With PET-MAD (a learned potential, unrelaxed), we obtain for boron replacing silicon at site 1 (surrounded by 2 Pt and 2 Si) in atomic plane 1 of sample 3 of an amorphous Pt0.50Si0.50 contact on silicon an energy change on segregation from the bulk of 0.33 eV.
Calculations on P migration along the O–Si⁴⁺–O path in a-SiO2 (model A, around site 133, Si–O–Si angles 171° and 137°) with PET-MAD (a learned potential) yield a formation energy with the atom's chemical potential taken in crystalline Si of 3.84 eV and a site energy difference (final site minus initial site) of -0.481 eV.
With PET-MAD (a learned potential), we obtain for a Σ3(111) GB in Mo with O segregated to the small-volume substitutional site a mean segregation energy ΔE_seg per point defect of -2.17 eV, a specific grain-boundary energy of -0.222 J/m² and an excess volume ΔV/A of 0.526 Å.
With BEEF-vdW (Quantum ESPRESSO, free layers: 2, layers: 4), we obtain for chemisorbed O on 1 ML of Pt on Os-covered Tc(0001) strained by +4% an adsorption energy ΔE_O at θ = 1/4 ML of -0.947 eV, a differential O adsorption energy from 1/4 to 1/2 ML of -0.462 eV, a ΔE_ads(O, 1/2 → 1 ML) of 0.396 eV and a frequency of the oxygen vibration normal to the surface at 1/4 ML coverage of 405 cm^-1.
With LDA (SIESTA, on a learned potential's structure, basis: double-ζ polarised, mesh ang: 28, transmission mesh ang: 130), we obtain for a Σ9(221) grain boundary in Ir with Si at interstitial site 1 a resistance-area product of 0.6581 fΩ m².
With PET-MAD (a learned potential, grain ang: 18, relaxed ang: 14), we obtain for a Σ27(115) grain boundary in Cu with S in hole 1, in a 3-fold cell a mean segregation energy ΔE_seg per point defect of -0.438 eV, a specific grain-boundary energy of 0.641 J/m² and an excess volume ΔV/A of 0.529 Å.
With PET-MAD (a learned potential), we obtain for the second configuration of the (10-13) grain boundary in ruthenium a specific grain-boundary energy of 0.916 J/m² and an excess volume ΔV/A of 0.0679 Å.
With HSE06 (our DFT code), we obtain for oxygen adsorbed on Hf(0001) an adsorption energy ΔE_O at θ = 1/4 ML of -6.38 eV, a differential O adsorption energy from 1/4 to 1/2 ML of -6.19 eV, a ΔE_ads(O, 1/2 → 1 ML) of -5.43 eV and a change in work function at a coverage of 1/4 monolayer of -0.29 eV.
With PET-MAD (a learned potential), we obtain for a Σ3(112) grain boundary in Mo with C in hole 1 and S in hole 2 and C in hole 3, in a 3-fold cell a mean segregation energy ΔE_seg per point defect of -0.126 eV, a specific grain-boundary energy of 0.419 J/m² and an excess volume ΔV/A of 0.797 Å.
With PET-MAD (a learned potential, unrelaxed), we obtain for As substituting for Ge in an amorphous Ti0.33(Si,Ge)0.67 contact film on Si0.5Ge0.5 (sample 3, site 3, 4 Ti and 2 Si neighbors) an energy change on segregation from the bulk of -0.773 eV.
With PET-MAD (a learned potential), we obtain for the vacancy-containing Σ3(112) Mo grain boundary (large-volume atomic site vacant) a mean segregation energy ΔE_seg per point defect of -2.65 eV, a specific grain-boundary energy of 0.587 J/m² and an excess volume ΔV/A of 0.0189 Å.
Calculations on Sb at film void site 1 (neighbors Ti ×1, Ge ×4, Si ×2) in a-Ti0.50(Si,Ge)0.50/Si0.5Ge0.5 contact stack sample #11 with PET-MAD (a learned potential, unrelaxed) yield an energy change on segregation from the bulk of 0.162 eV.
With PET-MAD (a learned potential), we obtain for Ge hopping along O-Si⁴⁺-O at a Si(001)/SiO2 interface, model A (around 4: Si-O-Si 126° and 162°) at -7.0% strain a formation energy with the atom's chemical potential taken in crystalline Si of 4.36 eV and a site energy difference (final site minus initial site) of 0.492 eV.
With r2SCAN (VASP, relaxed), we obtain for the Se_Si impurity at film site 8 in wide sample 1 of the Si/a-Ti0.50Si0.50 interface (local coordination 6 Ti + 2 Si) an energy change on segregation from the bulk of -1.76 eV, an electron SBH shift of -0.0207 eV and a dopant-induced volume change of 1.93 Å^3.
Calculations on arsenic replacing silicon at site 1 (surrounded by 2 Pt and 2 Si) in atomic plane 1 of sample 2 of an amorphous Pt0.50Si0.50 contact on silicon with HSE06 with spin–orbit coupling yield an energy change on segregation from the bulk of -0.883 eV and an electron SBH shift of -0.133 eV.
Calculations on Se in a void of the film (site 1, with 1 Ti, 4 Ge and 1 Si as neighbours) at a contact of amorphous Ti0.62(Si,Ge)0.38 on Si0.5Ge0.5, sample 1 with r2SCAN (VASP, relaxed) yield an energy change on segregation from the bulk of -2.41 eV, an electron SBH shift of -0.0447 eV and a dopant-induced volume change of 6.24 Å^3.
With a tunnelling model on HSE06 with spin–orbit coupling, we obtain for B for Si in plane 4 (site 4, with 4 Si as neighbours) at a contact of amorphous Ti0.50Si0.50 on Si, sample 1 a decimal logarithm of the specific contact resistivity in ohm cm² of -8.98.
Calculations on Si0.5Ge0.5 contacted by an amorphous Ti0.33(Si,Ge)0.67 film incorporating boron on silicon site 7 (adjacent to 4 Ti, 2 Ge and 2 Si, sample 4) with r2SCAN yield a dopant-induced volume change of -5.34 Å^3, an energy change remaining after removal of the dopant of 0.0018 eV and a residual volume change after dopant removal (absolute value) of 0.23 Å^3.
Calculations on the insertion of Si(SH)(SiH3) into H3Si-SnH3 with OrbMol (a learned potential, on PBE0 structures) yield an activation barrier for insertion of 31.05 kJ mol⁻¹, a reaction energy E_rxn of -167.96 kJ mol⁻¹ and an attacker singlet/triplet gap of 122.63 kJ mol⁻¹.
With PET-MAD (a learned potential), we obtain for a Σ3(111) grain boundary in Mo with C in hole 1 and O in hole 3 and S for its tight atom a mean segregation energy ΔE_seg per point defect of -1.10 eV and an excess volume ΔV/A of 1.67 Å.
With r2SCAN, we obtain for the Mo Σ3(110) twist GB with substitutional S at the open site a mean segregation energy ΔE_seg per point defect of -0.995 eV, a specific grain-boundary energy of -0.0554 J/m², an excess volume ΔV/A of 0.660 Å and a resistance-area product of 0.9649 fΩ m².
Calculations on a Σ27(115) grain boundary in Cu with r2SCAN yield a specific grain-boundary energy of 0.805 J/m², an excess volume ΔV/A of 0.174 Å and a resistance-area product of 0.0819 fΩ m².
With PET-MAD (a learned potential, unrelaxed), we obtain for P for Si in the film (site 1, with 1 Ni and 3 Si as neighbours) at a contact of amorphous Ni0.50Si0.50 on Si, sample 3 an energy change on segregation from the bulk of -0.181 eV.
With PET-MAD (a learned potential), we obtain for O hopping along Ge(for Si⁰)-Si²⁺-O at a Si(001)/SiO2 interface, model B (entry 30: Si-Si 2.37 Å, Si-O-Si 143°) at -3.0% strain a site energy difference (final site minus initial site) of 4.96 eV and a migration barrier of 5.33 eV.